Calculated properties

Task: estimate the r2SCAN meta-GGA result for LiAuSn [P6<sub>3</sub>/mmc, No. 194].
Answer: nearest-neighbour Au–Sn distance 2.72 Å and shortest Li–Li bond length 3.01 Å

Task: estimate the r2SCAN+U result for CoMnIO<sub>6</sub> [P-31c, No. 163].
Answer: number of 2p electrons per oxygen atom in filled states 5.0 and band center ε_2p − E<sub>VBM</sub> of occupied O states -3.52 eV

Task: estimate the r2SCAN meta-GGA result for Ti<sub>4</sub>RhBi<sub>2</sub> [I4/mcm, No. 140].
Answer: Ti-site μ<sub>spin</sub> magnitude (incl. SOC) 0.56 μB

Task: estimate the r2SCAN meta-GGA result for Ba<sub>2</sub>Pd<sub>4</sub>ZnGe<sub>3</sub> [P-4m2, No. 115].
Answer: mean atoms-in-molecules (AIM) basin volume for Ba 24.5 Å3, mean atoms-in-molecules (AIM) basin volume for Pd 21.7 Å3, mean atoms-in-molecules (AIM) basin volume for Zn 15.7 Å3 and mean atoms-in-molecules (AIM) basin volume for Ge 19.5 Å3

Task: estimate the r2SCAN+rVV10 shifted to the HSE06 gap result for C24H26N4Ni2O16 [P-1].
Answer: refractive index at 589 nm in a direction 51° from the a axis 1.57, refractive index at 589 nm approximately along c* 1.85 and refractive index at 589 nm in a direction 32° from the b axis 1.94

Q: What does r2SCAN+rVV10 give for Rb<sub>4</sub>NaCuO<sub>2</sub>Se [P4/mmm, No. 123]?
A: The hole effective mass m<sub>h</sub>* in the (001) plane is 3.0 m_0.

Task: estimate the r2SCAN+U result for CrV<sub>3</sub>O<sub>8</sub> [Cm, No. 8].
Answer: rigidity modulus 74.3 GPa, Young's modulus (Y) 195 GPa, Poisson ratio 0.31, mass per unit volume 4.06 g/cm^3, bulk modulus under hydrostatic loading 172 GPa and A^U 0.58

Q: What does r2SCAN+rVV10 give for Ba<sub>3</sub>MgUS<sub>6</sub> [R-3c, No. 167]?
A: The fully spin-polarised energy range at the top of the valence band is 1.35 eV and the energy separation between the spin-up and spin-down conduction band minima is 0.63 eV.